Computed values

Task: estimate the B2GP-PLYP-D3(BJ)//ωB97X-D3(BJ) result for the gas-phase dissociative electron attachment e⁻ + ZrCpCl → ZrCl⁻ + Cp (remark: not checked against measurements; spin-contaminated).
Answer: 0 K thermochemical limit for the reaction 4.14 eV

Q: What does transition-state theory on HSE06-D3(BJ)//r2SCAN+rVV10 with a CCSD(T) cluster correction give for the etch step (*O)2Si(OH)2 + H2O(g) + H2O(g) → (*O)Si(OH)3 + *OH + H2O(g) (H2O breaking the Si-O back bond, with a second H2O as the proton's relay; once the site has reacted with 1 H2O) on a-SiO₂ with 4.1 surface OH sites per nm² (surface Si with pre-reaction bonds to O of 1.62, 1.63, 1.63 and 1.64 Å, of which the 1.63 Å one breaks, lateral cell area 1.45 nm²) (remark: r2SCAN+rVV10 missed its lab check on barriers; a higher saddle may lie on the way; one patch of a glass that a learned potential made; one site of one small amorphous model; the surface is metastable, as it has a lower form)?
A: The log10 of the rate constant in s⁻¹ for reaction from the adsorbed state at 25 °C is -12.4, the log10 of the rate constant in s⁻¹ for reaction from the adsorbed state at 250 °C is -2.5 and the log10 of the rate constant in s⁻¹ for reaction from the adsorbed state at 600 °C is 2.6.

Q: What does LC-ωPBE-D3(BJ)/SMD//B3LYP-D4 give for the exchange reaction Mo(O)₂(OH)(OMo(O)₂(OH)) + H₃PO₄ → P(O)(OH)₂(OMo(O)₂(OH)) + Mo(O)₂(OH)₂ in aqueous medium (un-ionized molecules at 1 M in pure water, without explicit solvation) (remark: checked against only a few measurements)?
A: The ΔG at 25 °C is 11.1 kJ/mol.

Q: What does r²SCAN give for carbon incorporated interstitially at the asymmetric Σ75 (3 4̄ 0)/(2 1̄1 10) interface between CsCl-type NiAl grains misoriented by 52.2° (ML-potential energy ranking 77 of 108 (1 = lowest energy), solute loading 0.81 atoms per nm²) (remark: may depend on the cell's size)?
A: The min. C-Ni interatomic distance, d_min is 1.82 Å and the V_Vor of solute C is 7.7 Å^3.

Task: estimate the r2SCAN ΔSCF result for the (Gaᵢ–Mg(Ga)) defect complex in β-gallium oxide [#12] (charge +2, on the Ga site with 4 O at 1.84 to 1.87 Å and the Ga site with 6 O at 1.94 to 2.07 Å, atom: Ga with 4 O at 1.76 to 1.89 Å and 1 Mg at 2.55 Å, part of the defect) (remark: such values missed their lab check, which had only other elements).
Answer: Ga 2p core-level shift with respect to the site-averaged pristine bulk value 1.32 eV, Ga 2p initial-state CLS vs. site-averaged Ga in the defect-free host 1.48 eV and screening contribution to the Ga 2p binding-energy shift vs. the gallium site average in the pristine crystal -0.16 eV

Task: estimate the HSE06 result for a near-interface Ge dangling bond with two Si and one Ge back-bonds at SiO₂ on strain-relaxed Si₀.₅Ge₀.₅(001) (0.9 Å deep in Si₀.₅Ge₀.₅, measured from interface 1) (remark: one site in one model; this method failed its lab check on Si and SiC).
Answer: E_t − E_v (0/-1), Si₀.₅Ge₀.₅ 0.30 eV

Task: estimate the detailed balance with unit sticking on r2SCAN+rVV10//rev-vdW-DF2 result for the C(CHCH₃)CHCHCHCH ring adsorbed on Rh(111) (remark: the same calculation in rev-vdW-DF2 missed its lab check on binding energies; the slab's lower magnetic state isn't used).
Answer: lg(k_des/s⁻¹) at T = 200 °C -24.9, lg(k_des/s⁻¹) at T = 300 °C -17.2 and lg(k_des/s⁻¹) at T = 400 °C -11.8

Q: What does PBEsol ΔSCF on r2SCAN+rVV10 geometries give for a surface Hf atom (bonded to 6 O, and to O of the adsorbate; 1.6 Å below the adsorbate-free surface's top heavy atom; one of 2 alike) beside the adsorbed product of the step O-MoO2Cl* + H2O → O-MoO2(OH)* + HCl (earlier: MoO2Cl2 binds at O-H and loses Cl as HCl) on hydroxylated monoclinic HfO2(-111), with 2.3 terminal OH and 2.3 bridging OH per nm² (coverage 0.76 per nm²) (remark: its lab check passed, but had no case like this; its calibration, in a metal, may not carry over; the product may have lower forms; less sure for a transition metal in a compound)?
A: The Hf 4f7/2 XPS binding energy referred to the vacuum level of the surface before adsorption and calibrated to a single measured peak is 21.12 eV.